We ran DFT-LDA on Co1 Ga1 Zr2 [No. 11] and found that its average DOS within approximately ±0.2 eV of the Fermi level is 0.842 states/eV per atom.

We ran DFT (PBEsol) on the (110) surface of RbUAuSe3 [Cmcm] (11.9 Å film) and found that its average DOS within approximately ±0.2 eV of the Fermi level is 1.007 states/eV per atom, its near-E_F spin polarization is 100 % and its maximum atom-resolved spin moment is 1.957 μ_B.

When Zr3Zn4In2 [C2/m] is calculated with OFR2, the average DOS within approximately ±0.2 eV of the Fermi level is 0.440 states/eV per atom.

We ran HSE06 hybrid DFT on the (001) C1 N2 Zr8 surface [No. 12] (14.6-Å-thick slab) and found that its average DOS within approximately ±0.2 eV of the Fermi level is 0.630 states/eV per atom.

We ran DFT (PBEsol) on the (110) Pd4 Pt5 Ru1 surface [No. 123] (5.8-Å-thick slab) and found that its average DOS within approximately ±0.2 eV of the Fermi level is 1.654 states/eV per atom.

When a thin film exposing the (100) face of Au1 Cu2 In4 (~11 Å thick, indexed on the ordered crystal's axes) is calculated with r2SCAN meta-GGA (remark: doubtful), the average DOS within approximately ±0.2 eV of the Fermi level is 0.410 states/eV per atom.

We ran DFT (PBEsol) on a thin film exposing the (110) face of Au1 La3 Zn2 (t ≈ 8 Å, outermost Au atoms replaced with Hg) and found that its average DOS within approximately ±0.2 eV of the Fermi level is 1.104 states/eV per atom.

We ran DFT-LDA on the (001) In1 La1 Zn2 surface [No. 51] (15.3-Å-thick slab) and found that its average DOS within approximately ±0.2 eV of the Fermi level is 0.515 states/eV per atom.

We ran DFT (PBEsol) on Mg2 Si1 [No. 129] and found that its average DOS within approximately ±0.2 eV of the Fermi level is 0.294 states/eV per atom.

We ran r2SCAN meta-GGA on a thin film exposing the (112̄0) face of C3 Nb2 Ta2 (around 8 Å in thickness, indices relative to the ordered structure's axes, outermost Ta exchanged for V) and found that its average DOS within approximately ±0.2 eV of the Fermi level is 0.466 states/eV per atom, its near-E_F spin polarization is 4.18 % and its maximum atom-resolved spin moment is 1.189 μ_B.

We ran DFT (PBEsol) on the (11-20) surface of ZrAuGa [P63mc] (4.4 Å film) (remark: doubtful) and found that its average DOS within approximately ±0.2 eV of the Fermi level is 0.886 states/eV per atom.

We ran HSEsol on Cr3 Ge2 V3 [No. 155] and found that its average DOS within approximately ±0.2 eV of the Fermi level is 0.347 states/eV per atom.

When a thin film exposing the (001) face of Si1 Ta1 Zr1 (~7 Å thick, indexed on the ordered crystal's axes) is calculated with HSE06 hybrid DFT, the average DOS within approximately ±0.2 eV of the Fermi level is 0.508 states/eV per atom.

When the (110) Cr1 Mn3 V4 surface [No. 123] (8.0-Å-thick slab) is calculated with DFT (PBEsol), the average DOS within approximately ±0.2 eV of the Fermi level is 1.049 states/eV per atom.

When a thin film exposing the (100) face of Fe1 Ir2 Rh1 (thickness ≈ 8 Å, indexed as {110} in the underlying tetragonal cell, Co substituted for the outermost Fe) is calculated with HSE06 hybrid DFT, the average DOS within approximately ±0.2 eV of the Fermi level is 0.524 states/eV per atom, the near-E_F spin polarization is -9.65 % and the maximum atom-resolved spin moment is 3.598 μ_B.

When the (010) C4 Mo1 Si3 surface [No. 8] (6.1-Å-thick slab) is calculated with DFT (PBEsol), the average DOS within approximately ±0.2 eV of the Fermi level is 0.316 states/eV per atom.